Au6In [R-3] was studied in DFT-r2SCAN, where its calculated E_gap equals 0.00 eV.

Ti5In4 [I4/mmm] (strained +6.75% in shear between [100] and [001]) was studied in vdW-DF-C09, where its calculated E_gap equals 0.00 eV.

Li3PSe4 [Pmn21] (-2.4% biaxial strain in the (010) plane) was studied in HISS, where its calculated E_gap equals 3.33 eV.

Within r2SCAN+D3(BJ), MgZrO3 [P4mm] is found to have a calculated E_gap of 2.82 eV.

Within DFT-r2SCAN, FePdCu2 [I-4m2] (spins 120° spiral) is found to have a calculated E_gap of 0.00 eV.

Zr2TiPtSe8 [P2/m] was studied in v2-sregTM, where its calculated E_gap equals 0.00 eV.

Ta2WFe [P4/mmm] (spin-unpolarized) was studied in DFT-PBEsol, where its calculated E_gap equals 0.00 eV.

Within MS-B86bl, ZrTeS2 [Pm] is found to have a calculated E_gap of 0.00 eV.

Nb6MnAl [Pm-3] was studied in DFT (LDA), where its calculated E_gap equals 0.00 eV.

Hf3Ta2RuN6 [P3m1] was studied in DFT-PBEsol, where its calculated E_gap equals 0.00 eV.

Ni5Al3 [P3m1] (spin-unpolarized) was studied in DFT-HSE06, where its calculated E_gap equals 0.00 eV.

In experiments on Hf2Co (E9_3, Fd-3m), the band gap is 0 eV (a metal, no gap). Hf2Co [I4/mcm] was studied in DFT-r2SCAN, where its calculated E_gap equals 0.00 eV.

Ca2Au2AsSb [P3m1] (+3% biaxial strain in the (0001) plane) was studied in DFT-HSE06, where its calculated E_gap equals 0.00 eV.

Within DFT-HSE06, Cd3Zn2Te4Se [Cm] (at a pressure of 6 GPa) is found to have a calculated E_gap of 1.86 eV.

In the lab, NbSe2 (P63/mmc) shows a band gap of 0 eV (a metal, no gap). Within DFT-r2SCAN, NbSe2 [I41/a] is found to have a calculated E_gap of 0.15 eV.

CaPdAgSn2 [I-4m2] was studied in rMS-RPBEl, where its calculated E_gap equals 0.00 eV.

In experiments on unstrained NiTi (phase not stated), the band gap is 0 eV (metallic, no gap). Within DFT-HSE06, R-phase NiTi [P-3] (+2% equibiaxial strain in (0001)) is found to have a calculated E_gap of 0.00 eV.

Within vdW-DF-cx, LaMo2Si2C [P4/mmm] is found to have a calculated E_gap of 0.00 eV.

Sr2CaSe3 [Cmcm] (strained +3.38% in shear between [001] and [010]) was studied in DFT-PBEsol, where its calculated E_gap equals 1.60 eV.

In experiments on Se (hexagonal, P3121) at ambient pressure, the band gap is 1.74 eV (300 K, direct). Within optB88-vdW, Se [C2/m] (at a pressure of 6 GPa) is found to have a calculated E_gap of 0.00 eV.

Within DFT-HSE06, B7P2AsSb4 [R3m] is found to have a calculated E_gap of 0.98 eV.

Within DFT-HSE06, MnCu2Zn [P4/mmm] (-1.5% biaxial (001) strain at constant perpendicular cell length) is found to have a calculated E_gap of 0.00 eV.

Within DFT-HSE06, NaAgCdSeS [P3m1] is found to have a calculated E_gap of 0.73 eV.

Within mTASK, Sb2Se2Te [R-3m] (at a pressure of 1 GPa) is found to have a calculated E_gap of 0.76 eV.